[HSE06] GaN, Ag interstitial (Agᵢ), charge +2, spin 1/2, about Cs symmetry, nucleus: Ga with 4 N at 1.94 to 1.96 Å, 2.68 Å from the atom with the most spin (remark: the isotropic part lacks core polarization): gallium-69 contact hyperfine constant = -22.1 MHz, anisotropic part (A∥ − a_iso)/2 of the ⁶⁹Ga hyperfine interaction = 0.33 MHz
[PBEsol on HSE06 geometries] beta-Ga₂O₃, Be atom occupying a Ga lattice site adjacent to an In atom occupying a Ga lattice site (Be_{Ga}–In_{Ga}), charge +1, spin 1, on the Ga site with 4 O at a mean 1.84 Å and the Ga site with 6 O at a mean 2.00 Å, about C1 symmetry, nucleus: Ga with 6 O at 1.91 to 2.16 Å, 2.16 Å from the atom with the most spin (remark: the isotropic part lacks core polarization): gallium-69 contact hyperfine constant = -21.4 MHz, anisotropic part (A∥ − a_iso)/2 of the ⁶⁹Ga hyperfine interaction = -0.34 MHz